| Crystal | Symmetry | System | Functional | Remark | Result |
|---|---|---|---|---|---|
| germanium | Fd-3m | ordered alloy with silicon at a site fraction x = 1/2 on the germanium sublattice, GeSi (F-43m), uncharged cell, stretched in the [111] direction with all other strains free to relax | r2SCAN meta-GGA | - | dilatation at 15% applied strain in tension 12.3 %; dilatation at 17.5% applied strain in tension 14.5 %; dilatation at 20% applied strain in tension 16.7 %; dilatation at 22.5% applied strain in tension 19.2 % |
| tungstenite (tungsten disulphide) | P6_3/mmc | As_W center | r²SCAN+rVV10 with HSE06 band edges | this method missed its lab check | acceptor ionization energy (0/1-) 0.42 eV; (0/1-) charge transition level below the CBM 1.16 eV |
| amorphous In-Ga-Zn oxide (In:Ga:Zn = 3:1:1) | - | Ga atom (neighbours O at 1.80, 1.84, 1.88 and 1.88 Å; nearest metal Zn at 2.83 Å; 2.07 Å from the defect) at an O vacancy (charge +2; the missing O was bonded to 3 In and 1 Ga; nearest metals Ga at 2.1 Å, In at 2.5 Å, In at 2.5 Å, In at 2.7 Å and In at 3.3 Å) | LAK on r²SCAN geometries | such values missed their lab check; a learned potential made the glass | gallium-71 quadrupolar coupling C_Q 32.8 MHz; asymmetry parameter η of the electric field gradient tensor 0.30 |
| amorphous In-Ga-Zn-O (In:Ga:Zn = 1:3:2) | - | Ga atom (bonded to 4 O; 3.09 Å from the defect) at interstitial H (charge -1; as H on metal; nearest metals Zn at 1.6 Å, In at 2.1 Å, Ga at 2.4 Å, Ga at 3.1 Å and Ga at 3.2 Å) | LAK on r²SCAN geometries | such values missed their lab check; a learned potential made the glass; usually not the lowest form at this charge; includes a lasting rearrangement of the glass | gallium-71 quadrupolar coupling C_Q 12.5 MHz |
| oxidative addition Ru(CO)4(g) + CH4(g) → RuH(CH3)(CO)4(g) | - | - | transition-state theory with Eckart tunneling on ωB97M-V//ωB97X-D3(BJ) | this method missed its lab check on rates; may be far slower at low pressure | log10 per-collision reaction probability (HPL, 100 °C) -10.7; log10 per-collision reaction probability (HPL, 200 °C) -9.3; log10 per-collision reaction probability (HPL, 300 °C) -8.4; log10 per-collision reaction probability (HPL, 400 °C) -7.7 |
| O solutes at the symmetric Σ3 (111)[1-10] tilt boundary in bcc Mo | - | interstitial solute, areal density 2.91 nm⁻² | r2SCAN meta-GGA | - | min. O-Mo interatomic distance, d_min 2.11 Å; Bader charge of the O solute -1.25 e; additional expansion perpendicular to the boundary plane vs. the clean boundary 0.13 Å |
| pristine rhodium (111) substrate | - | surface Rh atom (bonded to 2 H and 9 Rh; 0.1 Å above the adsorbate-free surface's top heavy atom; one of 6 alike) beside reacted trisilylamine (split into H3NSi3 (on Rh) and 6 × H (on Rh)), coverage = 1.01/nm2 | RPBE ΔSCF on r²SCAN+rVV10 geometries | its lab check passed, but had no case like this; other products may be lower | Fermi-referenced Rh 3d5/2 XPS binding energy calibrated to a single measured peak 306.83 eV; binding energy offset of the rhodium 3d5/2 photoemission peak from the substrate's own peak -0.39 eV |
| a-SiO2 surface with OH coverage of 4.1 nm⁻² | - | etch step (*O)SiF3 + HCOOH(g) → *OH + SiF3(OCHO)(g) (HCOOH breaking the last Si-O back bond; once the site has reacted with 2 HF), scission of the 1.60 Å bond at the Si with starting bonds Si-F 1.56, 1.57, 1.57 Å and Si-O 1.60 Å, in-plane cell area 1.45 nm² | HSE06-D3(BJ)//r²SCAN+rVV10 with a CCSD(T) cluster correction | r2SCAN+rVV10 missed its lab check on barriers; a better way to the gas may need less; a higher saddle may lie on the way; one patch of a glass that a learned potential made; one site of one small amorphous model; the saddle covers only a later part of the step; the surface is metastable, as it has a lower form | ΔE_overall (maximum of later-state minus earlier-state energy, incl. desorption) 1.20 eV |
| HCl* → Cl* + H* on Si-terminated tetragonal MoSi2(112) with 9.7 preadsorbed N atoms per nm² | - | lateral cell area: 1.24 nm² | optB88-vdW//rev-vdW-DF2 | not checked against measurements; the surface itself rearranges; an adsorbed state may be short-lived; only a state on top of the layer, and a chemisorbed one may have been missed; the layer rearranges into a lower form than its reference; the layer has a lower arrangement that the search missed; may include a further rebuilding of the surface | reaction energy at infinite separation of the adsorbed species -2.30 eV |
| amorphous In-Ga-Zn-O (In:Ga:Zn = 3:1:2) | - | 13 O atoms (those within 4 Å of the defect) at an O vacancy (charge +2; the missing O was bonded to 2 In, 1 Ga and 1 Zn; nearest metals In at 2.1 Å, In at 2.3 Å, Ga at 2.4 Å, Zn at 2.9 Å and Ga at 3.3 Å) | r2SCAN meta-GGA | not checked against measurements; a learned potential made the glass; includes a lasting rearrangement of the glass; without the cell's charged background, about 0.2 eV higher per unit of positive charge | average initial-state O 1s core-level binding energy shift relative to the same atoms in the defect-free structure 0.06 eV |
| anatase TiO2/ZrO2 (100) superlattice | - | 1 and 1 cation planes in turn, stress-free, space group P21/m, the ideal anatase cell's axes, single domain at 0 K and fixed strain | r²SCAN+rVV10 with its own Born charges and ε∞ | this method missed its lab check | static dielectric constant ε_0 in the a direction 21.5; zero-frequency dielectric constant for E ∥ b 36.8; static dielectric tensor component ε_cc 17.9 |
| gas-phase reaction InHI2 → InHI + I | - | - | a collision-limit estimate on r²SCAN-D4//PBE0-D3(BJ) | not checked against measurements | maximum possible log10 k∞ at 200 °C, k∞ in s⁻¹ -12.4; maximum possible log10 k∞ at 300 °C, k∞ in s⁻¹ -7.3; maximum possible log10 k∞ at 400 °C, k∞ in s⁻¹ -3.8 |
| Nb2F5 | Im-3m | - | optB88-vdW//rev-vdW-DF2 | not checked against measurements; has imaginary modes; open d shells are described poorly without a U | ΔG_f(200 °C) from Nb(s) and F2(g, 1 bar), harmonic approximation -2.627 eV/atom; ΔG_f(300 °C) from Nb(s) and F2(g, 1 bar), harmonic approximation -2.567 eV/atom; ΔG_f(400 °C) from Nb(s) and F2(g, 1 bar), harmonic approximation -2.507 eV/atom |
| D513 Ni2Al3(11-20) with one adsorbed C atom per cell | - | 135 Å² surface cell | LAK + Boltzmann transport | the same calculation in r2SCAN missed its lab check on pure metals | surface diffuseness 1 − p (0 = fully specular) 0.526; excess resistivity × film thickness per surface, thick-film limit, mean over current directions 16.63 μΩ cm nm; surface-scattering contribution to the resistivity–thickness product per surface, thick-film limit, current along [0001] 19.61 μΩ cm nm; surface-scattering contribution to the resistivity–thickness product per surface, thick-film limit, current along [1-100] 13.66 μΩ cm nm; diffuse scattering cross-section per defect, σ_diff 61.8 Å²; resistivity-thickness product increment from surface defects, per unit areal density (1 nm⁻²), referenced to the clean surface 19.52 μΩ cm nm |
| Cl atom loss from gas-phase Ti(SiH3)Cl3⁻ to give Ti(SiH3)Cl2⁻ | - | - | ωB97M-V//ωB97X-D3(BJ) | not checked against measurements; unsure, as CCSD(T) disagrees | E_diss at 0 K 4.62 eV |
| surface reaction CH3CH(CH3)NC(CH3)N_ads → CH3C(CH3)NC(CH3)N_ads + H_ads on single-crystal Cu(111) | - | - | RPBE//rev-vdW-DF2 | not checked against measurements | reaction energy at infinite separation of the adsorbed species 0.26 eV |